Simulation summary

uncovered (110) face of tantalum, surface Ta atom (bonded to 10 Ta, and to N of the adsorbate; 0.1 Å above the adsorbate-free surface's top heavy atom) beside intact adsorbed aniline, 0.81 nm⁻² coverage by r2SCAN+rVV10 => smallest bond length d(Ta–Ta) 2.76 angstrom, longest Ta–Ta bond length 3.44 angstrom, substrate–adsorbate bond distance d(Ta–N) 2.31 angstrom